Computed values

hexagonal Sm2O3 [P-3m1, trigonal], (0001) facet, 11.5 Å slab by PBEsol -> density of states within about 0.2 eV of the Fermi energy 2.571 states/eV per atom, spin polarisation in the vicinity of the Fermi level 100 %, largest on-site spin moment 4.963 μB
Au5In2Sb2 [P-3m1, trigonal], (11-20) facet, 8.2 Å slab by r2SCAN+rVV10 -> density of states within about 0.2 eV of the Fermi energy 0.398 states/eV per atom